First-principles data

We ran PBE0-D3(BJ)//ωB97X-D3(BJ) on the gas-phase dissociative electron attachment e⁻ + MoCp(allyl)(CO) → MoCp(CO) + allyl⁻ (remark: not checked against measurements; a ground state's spin is unsure) and found that its thermochemical threshold at 0 K is 2.91 eV.